Simulation summary

When Nb4AsP3 [C2] (-1.5% (001) biaxial strain) is calculated with DFT-PBEsol, the theoretical bandgap energy is 0.0 eV.

When ZrHfPt [P4/nmm] (lattice fixed to that of ZrTiPt) is calculated with DFT-HSE06, the theoretical bandgap energy is 0.0 eV.

We ran HSE06+D3(BJ) on Ag2Ga2STe3 [P3m1] and found that its theoretical bandgap energy is 0.0 eV.

We ran DFT-HSE06 on La2Zn2AsSbO2 [P4mm] (+2.4% biaxial strain in (001), no Poisson relaxation) and found that its theoretical bandgap energy is 0.8 eV.

When HfNbTa2Ge2 [Cmcm] (at 2.5 gigapascals) is calculated with optB88-vdW, the theoretical bandgap energy is 0.0 eV.

We ran DFT-HSE06 on BeZnGe2Sb4 [I-4] and found that its theoretical bandgap energy is 0.6 eV.

When LaRhF6 [R-3] is calculated with HISS, the theoretical bandgap energy is 5.9 eV.

When Ba3SrAg4Se6 [Cm] (-1.5% biaxial strain in (100), no Poisson relaxation) is calculated with B3PW91, the theoretical bandgap energy is 2.4 eV.

When Cd2In2O5 [R3m] is calculated with sX-LDA, the theoretical bandgap energy is 1.5 eV.

We ran DFT-HSE06 on Sr2Al3 [Fdd2] (lattice fixed to that of Ca2Al3) and found that its theoretical bandgap energy is 0.0 eV.

We ran HISS on NiAs-type titanium monosulphide (-2.4% biaxial strain in (10-10), no Poisson relaxation) and found that its theoretical bandgap energy is 0.0 eV.

We ran DFT-HSE06 on Fr5CuO2Se [P4/mmm] (lattice fixed to that of Fr5CuO2Po) and found that its theoretical bandgap energy is 1.4 eV.